Simulation summary

Compound  Space group  System  Theory  Remark  Result
Au on Si's site with added H near the interface of SiO2 on Si0.75Ge0.25(001) strained to Si  -  3.6 Å into the Si0.75Ge0.25 from interface 1  r2SCAN  one site in one model; shallow levels aren't counted  stable charge with the Fermi level at the VBM of Si0.75Ge0.25 0.00 e; stable charge with the Fermi level at the CBM of Si0.75Ge0.25 -1 e
hydrolysis of the Si–O bond in the SiO2 cluster model SiF3-OSi(OH)3 by H2O in aqueous solution  -  etchant at 1 mol/L, no additional explicit waters, associative path  ωB97M-V/C-PCM//B3LYP-D4  this method missed its lab check  Gibbs energy of the reactant complex relative to the separated reactants (25 °C) 3.6 kJ/mol; Gibbs energy of the first transition state relative to the separated reactants (Si-O forms, 25 °C) 20.7 kJ/mol; Gibbs energy of the first intermediate relative to the separated reactants (adduct, 25 °C) 18.8 kJ/mol; Gibbs energy of the second transition state relative to the separated reactants (H transfer, 25 °C) 116.7 kJ/mol; Gibbs energy of the second intermediate relative to the separated reactants (adduct, 25 °C) 38.8 kJ/mol; Gibbs energy of the third transition state relative to the separated reactants (Si-O breaks, 25 °C) 39.6 kJ/mol
zinc-blende gallium arsenide  -  Zn_Ga–V_As pair, charge +1, spin 1/2, about Cs symmetry, nucleus: Ga with 3 As at 2.40 to 2.41 Å, 4.24 Å from the atom with the most spin, mean of 2 alike  r²SCAN on HSE06 geometries  this charge is never the stable one; the isotropic part lacks core polarization; in a test radical the isotropic part was over 25% off the all-electron value  isotropic ⁶⁹Ga hyperfine coupling a 27.1 MHz; axial ⁶⁹Ga hyperfine coupling b (A∥ = a + 2b) 15.3 MHz
InGaZnO4 (space group R3m) doped with 1.4×10²¹ cm⁻³ V on 11.1% of the Zn sites  -  non-SOC calculation, crystal with distinct Ga and Zn layers, ordered array of charge-neutral dopants, undoped lattice constants from r2SCAN  HSE06 on r²SCAN geometries  this method missed its lab check  computed change in the band gap (undoped host with as many electrons in jellium) -0.130 eV; rise of the absorption edge (undoped host with as many electrons in jellium) 1.257 eV; optical effective mass (undoped host with as many electrons in jellium) 0.443 m_e; unscreened plasma energy (undoped host with as many electrons in jellium) 2.06 eV
(0001) surface of GaN, three quarters of its topmost gallium atoms capped by NH2 and the remainder by NH3, after exchanging 8.6 NH2 per square nanometer for chlorine  -  cell area 1.05 nm²  r²SCAN+rVV10  the polar slab has an unscreened field  highest occupied level of the slab's upper half (relative to vacuum) -6.45 eV; lowest unoccupied level of the slab's upper half (relative to vacuum) -3.64 eV
Br-doped In2O3 (Ia-3, 4.17% of O sites substituted, 1.9×10²¹ cm⁻³)  -  periodically repeated neutral dopants, lattice constants fixed at the undoped r2SCAN values, no SOC  TASK on r²SCAN geometries  the same calculation in HSE06 missed its lab check  rise of the absorption edge (undoped host with as many electrons in rigid bands) 1.623 eV; optical effective mass (undoped host with as many electrons in rigid bands) 0.461 m_e; unscreened plasma energy (undoped host with as many electrons in rigid bands) 2.39 eV
clean Ir(111) surface  -  Mg atom (in C5H5Mg; bonded to 5 C, and to 3 Ir of the surface) of reacted MgCp2 (split into C5H5Mg (on Ir) and C5H5 (on Ir)), 0.98 nm⁻² coverage  RPBE ΔSCF on r²SCAN+rVV10 geometries  its lab check passed, but had no case like this; its calibration, in a metal, may not carry over; other products may be lower  core-level Mg 2p3/2 binding energy (from the Fermi level, calibrated to one measured line) 49.56 eV
cubic niobium  No. 229  migration of the Ir interstitial  r2SCAN  -  Bader charge of Ir (at the transition state) -1.93 e; magnetic moment of Ir (at the transition state) 0 μB; relaxation volume (at the transition state) 24.8 Å³; shortest Ir-Nb distance (at the transition state) 2.39 Å
Ge(100)-(2×1), with one H on each dimer atom  -  etch step (*Ge)2GeF2 + HF(g) + NH3(g) → (*Ge)GeF3 + *GeH + NH3(g) (HF breaking the Ge-Ge back bond, with NH3 as the proton's relay; once the site has reacted with 1 HF), 1.28 nm² cell  HSE06-D3(BJ)//r²SCAN+rVV10  its k-points omit Γ, so the gap may be too wide  computed gap of the thin slab with its surface states (before the step) 1.84 eV; highest occupied level of the slab (before the step, relative to vacuum) -5.46 eV; lowest unoccupied level of the slab (before the step, relative to vacuum) -3.62 eV; computed gap of the thin slab with its surface states (after the step, with any gaseous product gone) 1.85 eV; highest occupied level of the slab (after the step, with any gaseous product gone, relative to vacuum) -5.67 eV; lowest unoccupied level of the slab (after the step, with any gaseous product gone, relative to vacuum) -3.82 eV
cubic aluminum antimonide  No. 216  Ga_Al substitutional defect at a 90° Shockley partial with Al core, Burgers vector 1/6⟨112⟩, line along ⟨110⟩, glide plane (111), core structure: glide set, with the double-period reconstruction, one defect per 17.5 Å of line  HSE06 on r²SCAN geometries  the same calculation in r2SCAN missed its lab check in Si  binding energy to the dislocation (positive if they attract, charge 0) 0.19 eV
monoclinic hafnium oxide  No. 14  Si_Hf–W_Hf pair, total spin moment of 1 μB in the -1 charge state and 2 μB in the -2 charge state, with a metastable structure in the -2 charge state  r2SCAN  may be a broken-symmetry spin state; the host also self-traps holes; such energies were too low in their lab check  vertical emission energy if radiative (hole capture at charge -2) 3.33 eV
interstitial O in a-InGaZnO4 at a reduced density of 5.53 g/cm³  -  where the defect of charge 0 is a peroxide species, first O coordinated to Ga at 1.87 Å and Zn at 1.95 Å, second to Zn at 1.96 and 2.19 Å  DD-PBE0  a learned potential made the glass; not checked against measurements, and a related check on crystals missed; a single hole may be bound too weakly; one site in one model  transition level below conduction band (-1/-2) 2.15 eV; transition level above valence band (-1/-2) 1.58 eV
amorphous In-Zn-O with In:Zn = 1:1  -  In atom (bonded to 6 O; 3.64 Å from the defect) at an O vacancy holding one H (charge +1; as H on metal; the missing O was bonded to 2 In and 2 Zn; nearest metals Zn at 1.9 Å, In at 2.1 Å, Zn at 2.6 Å, In at 3.0 Å and In at 3.6 Å)  r2SCAN  such values missed their lab check, which had only other elements; a learned potential made the glass  quadrupole coupling C_Q of ¹¹⁵In 58 MHz; field-gradient asymmetry η 0.75
bare monoclinic ZrO2(-111)  -  band of the antisymmetric Zr-O stretch of O bonded to Hf and three Zr (mixed with the Zr-O stretch of O bonded to Hf and two Zr; one mode per cell) at the reacting site after the step HfCl3* → HfCl2* + Cl* (earlier: HfCl4 dissociates at its bond to Cl), 1.3 nm² cell  PBEsol  not checked against measurements; the product may have lower forms; less sure, as it couples to atoms that were held  infrared intensity (per cell, field normal to the surface) 0.0 km/mol
hydrogen-passivated Si0.5Ge0.5(100)-2×1 surface (one H on each dimer atom)  -  C atom (in C9H21O3Ti; bonded to 3 H and C; one of 6 alike) of the adsorbed product of the step Si-H* + Ti(OiPr)4 → Si-Ti(OiPr)3* + iPrOH, 0.82 nm⁻² coverage  HSE06 ΔSCF on r²SCAN+rVV10 geometries  not checked against measurements; one random arrangement of the alloy; the product may have lower forms  core-level C 1s binding-energy shift (relative to C bonded to 3 H and C in gaseous Ti(OiPr)4) -0.32 eV
dissociation of adsorbed Al(CH3)2Cl into adsorbed Al(CH3)Cl and CH3 on Al-terminated Al3Ti(110) with 8.6 preadsorbed Br atoms per nm²  -  A = 1.4 nm²  rev-vdW-DF2  this method missed its lab check on clean surfaces' barriers; the layer has a lower arrangement that the search missed; counts from the reactant's rearranged layer; the top may be too high, as its layer is in a higher form than the reactant's; may include a further rebuilding of the surface; a lower path, on which other bonds change too, may exist; only an estimate, as no saddle converged  energy of the transition state relative to the gas-phase reactant 4.00 eV
Si(111) with one Si-Cl bond per outermost atom, of which 5.2 per nm² are converted to Si-F  -  recoil ejection of SiF from the surface, SiF group with 3 Si–Si bonds to the solid and its Si at 2.06 Å below the outermost atom, launched as a whole with 7.684 eV along the outward normal, 1.15 nm² surface cell, T = 0 K, single trajectory  r²SCAN molecular dynamics  -  rise of the SiF (at 9.41 fs) 0.52 Å; rise of the SiF (at 19.96 fs) 1.03 Å; rise of the SiF (at 33.5 fs) 1.54 Å; rise of the SiF (at 49.78 fs) 2.03 Å; rise of the SiF (at 67.86 fs) 2.52 Å; rise of the SiF (at 90.69 fs) 3.06 Å
non-crystalline In2O3  -  In atom (bonded to 7 O; 3.68 Å from the defect) at interstitial H (charge -1; as a hydroxyl; nearest metals In at 2.6 Å, In at 2.7 Å, In at 2.7 Å, In at 2.7 Å and In at 2.9 Å)  LAK on r²SCAN geometries  such values missed their lab check, which had only other elements; a learned potential made the glass; it may ionize in a larger cell; metals trap two of the electrons, and in HSE06 such forms are almost never as stable as charge +1  quadrupole coupling C_Q of ¹¹⁵In 148 MHz
the third intermediate in the aqueous cleavage of the Si-O bond of Si(OH)3-OSi(OH)3 (a cluster model of SiO2) by HF  -  1 further explicit water, etchant at 1 mol/L, associative path; at this point: adduct  ωB97M-V/SMD//B3LYP-D4  -  Si-O Wiberg bond order (bond to the leaving group) 0.32; intrinsic atomic orbital charge on the central Si 1.94 e; intrinsic atomic orbital charge on the leaving O -0.86 e; Si-F Wiberg bond order (new bond) 0.54
gaseous Y(OAc)3  -  name: tris(acetato)yttrium  B2GP-PLYP-D3(BJ)//ωB97X-D3(BJ)  not checked against measurements  adiabatic ionization energy 9.85 eV
cubic indium phosphide  No. 216  Ce_In, using elemental reference phases for the atomic chemical potentials  rev-vdW-DF2 with HSE06 band edges  not checked against measurements  formation energy with Fermi level in mid gap -0.26 eV; most stable charge with Fermi level in mid gap 0.00 e
N2O on the (110) surface of molybdenum precovered with 2.9 (CH3)3CN species per nm²  -  A = 1.75 nm²  rev-vdW-DF2  an adsorbed state may be short-lived; it may split as it lands  shortest bond from adsorbate N to surface Mo 2.09 Å; N-N bond length within the adsorbate 1.45 Å; N-O bond length within the adsorbate 1.26 Å
wurtzite aluminum nitride  No. 186  Zr_Al–V_Al pair, charge -1, spin 1/2, about C1 symmetry, nucleus: Al with 4 N at 1.88 to 1.90 Å, 4.6 Å from the atom with the most spin  HSE06  -  quadrupole coupling eQVzz/h of ²⁷Al 2.28 MHz; field-gradient asymmetry η 0.26; net spin on the atom (in its Voronoi cell) 0.004 electrons; net s spin on the atom (in its PAW sphere) 0.001 electrons; net p spin on the atom (in its PAW sphere) 0.002 electrons; net d spin on the atom (in its PAW sphere) 0.001 electrons
reaction MoF* → Mo* + F* on Si-terminated Mo3Si(110) precovered with 14.8 Si per nm²  -  A = 1.35 nm²  r²SCAN+rVV10//rev-vdW-DF2  the same calculation in rev-vdW-DF2 missed its lab check on clean surfaces' barriers; the surface itself rearranges; the layer has a lower arrangement that the search missed; the barrier may be too high, as the path starts above the reactants' lowest state; the saddle has no imaginary mode on a rigid slab; a lower path, on which other bonds change too, may exist  activation barrier from the adsorbed reactant 0.92 eV
reactant complex of the gas-phase ligand exchange Mo((CH3)3CN)2Cl2 + Al(CH3)3 → Mo((CH3)3CN)2(CH3)Cl + Al(CH3)2Cl  -  singlet state  ωB97M-V//ωB97X-D3(BJ)  not checked against measurements  enthalpy at 298 K relative to the separated reactants -83.7 kJ/mol
CoCl2(10-14) plus one CoCl2 unit  -  reaction Co* + 2 Cl* + NMe3(g) → CoCl2(NMe3)(g) at the added Co atom (originally bonded to 4 Cl), cell area 1.49 nm²  RPBE//r²SCAN+rVV10  not checked against measurements; its electronic state is in doubt  overall reaction energy per atom removed -0.52 eV
Ru(0001), with a full layer of H in fcc hollows  -  N atom (in C11H24N3Zr, which has no bond to the surface; bonded to 2 C and Zr; one of 2 alike) of reacted ZrCp(NMe2)3 (turned into C11H24N3Zr (with H from the slab, with no bond to the surface)), coverage 0.99 per nm²  r²SCAN ΔSCF on r²SCAN+rVV10 geometries  not checked against measurements; other products may be lower  initial-state part of the N 1s shift (relative to N bonded to 2 C and Zr in gaseous ZrCp(NMe2)3, a mean over 3 such atoms, after adding the adsorbate-free surface's work function) 2.70 eV
gas-phase abstraction Ni(Me-amd)2 + OH → Ni(CH3NC(CH3)NCH2)(Me-amd) + H2O  -  Me-amd: N,N'-dimethylacetamidinate  PW6B95-D3(BJ)//ωB97X-D3(BJ)  the same calculation in ωB97M-V missed its lab check on transition metals' reaction enthalpies; spin-contaminated  reaction enthalpy at 298 K -149.4 kJ/mol
amorphous Ga-Zn-O with Ga:Zn = 1:1  -  Zn atom (bonded to 4 O at 1.92 to 2.05 Å), quenched structure 6, no defects  r²SCAN with semicore states  such values missed their lab check; a learned potential made the glass  quadrupole coupling C_Q of ⁶⁷Zn 14.6 MHz
amorphous In-Ga oxide (In:Ga = 1:2)  -  O atom (neighbours Ga at 2.03 Å (which has 5 O), In at 2.08 Å (5 O), In at 2.11 Å (6 O), Ga at 2.12 Å (6 O)), defect-free, quenched sample 2, 1 eV broadening, energy scale calibrated to ZnO's measured peak  r²SCAN with a full core hole  such values missed their lab check; a learned potential made the glass  onset of the O K-edge absorption (where the cross-section reaches 0.25 Mb) 531.68 eV; centroid of the O K-edge absorption (over 528 to 548 eV) 539.03 eV; peak energy of the O K-edge absorption (1st of 2 peaks) 535.3 eV; peak energy of the O K-edge absorption (2nd of 2 peaks) 540.9 eV
reaction NiCp(NO)* → Ni(cyclo[CCHCHCHCH])(NO)* + H* on Si-terminated NiSi2(111) precovered with 5.2 CH3 per nm²  -  A = 1.15 nm²  optB88-vdW//rev-vdW-DF2  the same calculation in rev-vdW-DF2 missed its lab check on clean surfaces' barriers  activation barrier from the adsorbed reactant 1.59 eV; energy of the transition state relative to the gas-phase reactant 0.37 eV
glassy Ta3N5  -  reaction Ta-N + CH3OH → Ta-OCH3 + H-N of one molecule with one Ta-N bond, at one 2.11 Å bond picked for a low transition state, with the attacked Ta bonded to 6 N, and the leaving N to 4 Ta at angles of 95°, 119° and 148° to the bond, with the molecule beside it, before it reacts  r²SCAN+rVV10  a learned potential made the glass; other bonds change too  Bader charge of the attacked Ta 2.65 e; Bader charge of the leaving N -1.48 e; Bader charge of the molecule's O -1.23 e; Bader charge of the transferred H 0.63 e